Simulation summary

According to r2SCAN+rVV10, NaGeSi2As3 (C2/m) has a mass per unit volume of 3.84 g cm⁻³, a signed distance to the hull of all other phases (positive above) of 19 meV/atom and a cohesive energy Ec of 3.65 eV atom⁻¹.
According to r²SCAN, MgSc8(SH)6Se2S8 (C2) has a mass per unit volume of 2.59 g cm⁻³, a signed distance to the hull of all other phases (positive above) of 51 meV/atom and a cohesive energy Ec of 4.54 eV atom⁻¹.
At the r2SCAN+U level, spinel zinc iron oxide (Fd-3m) shows a mass per unit volume of 5.31 g cm⁻³ and a signed distance to the hull of all other phases (positive above) of 0 meV/atom. In the lab, ZnFe2O4 (Fd-3m) shows a density of 5200 kg/m³ (spinel).
At the r²SCAN level, WIr8Tl (Cmmm) shows a mass per unit volume of 19.68 g cm⁻³, a cohesive energy Ec of 6.75 eV atom⁻¹ and a total DOS at the Fermi energy of 0.647 per eV per atom.